Simulation summary

Formula	Space group	System	Theory	Remark	Surface energy σ [J/m^2]
UAu₂Al₂(110) surface	Cmme, No. 67	film 4.3 angstroms in thickness	MS0	not the ground state	1.37